Calculated properties

crystal  symmetry  system  method  remark  WF [eV]
CrRuIrGa  -  (110)-oriented slab, t ≈ 10 Å, outermost Cr atoms replaced with V  DFT (PBEsol)  -  4.91
NbNi2 (001) surface  Cmcm  t_film = 11.0 Å  vdW-DF3-opt1  -  4.80
Zr5Mo (110) surface  P4/mmm  t_film = 4.7 Å  hybrid DFT (HSE06)  -  4.00
Ti2PdNi2 (100) surface  P4/mbm  t_film = 10.1 Å  AM05  -  3.43
HfRh3Ge2 (10-10) surface  P63/mmc  t_film = 7.3 Å  mTASK  -  4.23
Ti2WCu4Al (010) surface  P21/m  t_film = 8.3 Å  DFT (PBEsol)  -  3.97
SrScHfPt2 (100) surface  I-4m2  t_film = 6.8 Å  hybrid DFT (HSE06)  -  3.47
Mg4ScZn5  P4/mmm  (110) surface, 9.2 Å film  DFT-LDA  doubtful: the cells may differ in a second way, such as a distortion that only some of them made, so their differences needn't come from the stated change  3.93
ordered RhAs0.5Sb0.5 (001) surface  P21/c  t_film = 8.7 Å  DFT (r2SCAN)  -  4.72
PdSn  P63/mmc  (11-20) surface, 8.1 Å film  DFT (r2SCAN)  -  4.45
LaIrAl3 (100) surface  I4mm  t_film = 10.7 Å  DFT (PBEsol)  -  3.90
Au4Ag3Sn2 (100) surface  C2/m  t_film = 13.1 Å  SG4  -  4.22
TiNb2CN2 (110) surface  I4/mmm  t_film = 8.7 Å  EV93  -  2.55
LaRhGe  -  (11-20)-oriented slab, approximately 8 Å thick, indexed in the ordered unit cell, with Sn on the outermost Ge sites  hybrid DFT (HSE06)  -  4.10
Ru5PdGa6 (001) surface  Immm  t_film = 12.7 Å  hybrid DFT (HSE06)  -  4.77
Mg3IrCu  Cmcm  (100) surface, 6.7 Å film  hybrid DFT (HSE06)  doubtful: the cell's symmetry or starting geometry may have kept it from a lower structure  3.97